Computed values

Within r²SCAN with spin–orbit coupling, CuHg₂InS₄ (space group Pmn2₁) (remark: The undoped crystal's own electrons and holes change the coefficient by 10 μV/K or more up to 10¹⁹ per cm³ at 300 K, up to 10²⁰ at 600 K and up to 10²⁰ at 900 K, and the second set's often at heavier doping and lower temperature too. Those values, of which some even have their sign reversed, hang on the gap, and on giving electrons and holes the same relaxation time. r2SCAN usually makes a gap too narrow. HSE06 gives these bands a gap of 0.73 eV) is found to have an undoped electrical conductivity over relaxation time at 300 K of 0.56 ×10¹⁸ per Ω m s, an undoped electrical conductivity over relaxation time at 600 K of 1.7 ×10¹⁸ per Ω m s and an undoped electrical conductivity over relaxation time at 900 K of 3.2 ×10¹⁸ per Ω m s.